When CsMg<sub>4</sub>P<sub>2</sub>As (space group P4/mmm) is calculated with PBEsol+D3(BJ), the formation energy is -0.7 eV/atom.

Experimentally, AlN (P63mc) has a refractive index of 2.15 (infrared). When aluminum nitride (space group Fm-3m) is calculated with HSE06+BSE, the refractive index at 589 nm with excitons is 2.360.